Computed values

We ran r²SCAN on Bi$_{2}$PdIrO$_{8}$ (P2/m, no. 10) and found that its resistivity times mean free path along worst axis is 68.1 ×10⁻¹⁶ Ω m². When Ce2Ni2Sn (Immm) is calculated with r²SCAN, the resistivity times mean free path along worst axis is 23.9 ×10⁻¹⁶ Ω m² and the spin polarisation of current is 4 %. We ran r²SCAN on Mg$_{2}$As (I4/mmm, no. 139) and found that its resistivity times mean free path along worst axis is 62.2 ×10⁻¹⁶ Ω m². When Ba$_{3}$Ga$_{2}$Sn$_{2}$ (Immm, no. 71) is calculated with r²SCAN, the resistivity times mean free path along worst axis is 287 ×10⁻¹⁶ Ω m². We ran r²SCAN on ScHf2AuN (P4/mmm) and found that its resistivity times mean free path along worst axis is 35.9 ×10⁻¹⁶ Ω m². We ran r²SCAN on Nb$_{5}$CuSn$_{3}$ (P6$_{3}$/mcm, no. 193) and found that its resistivity times mean free path along worst axis is 32.2 ×10⁻¹⁶ Ω m². We ran r²SCAN on Zr$_{5}$Ga (Cmmm, no. 65) and found that its resistivity times mean free path along worst axis is 16.0 ×10⁻¹⁶ Ω m². When Sc$_{2}$ZrN$_{2}$ (R$\bar{3}$m, no. 166) is calculated with r²SCAN, the resistivity times mean free path along worst axis is 110 ×10⁻¹⁶ Ω m².